Zn$_4$BeSeTe$_4$ in Imm2, No. 44 | HSE06 (remark: doubtful: it includes the strain energy of another functional's geometry) | formation energy per atom: -0.6 eV per atom
Zn$_2$InBaGe in Imm2, No. 44 | AM05 | formation energy per atom: -0.3 eV per atom
MnKSe$_2$ in I$\bar{4}$m2, No. 119 | PET-OMat-S (machine-learned potential) | formation energy per atom: -0.7 eV per atom
AuAg$_3$Ca$_2$ in R$\bar{3}$m, No. 166 | PBEsol | formation energy per atom: -0.4 eV per atom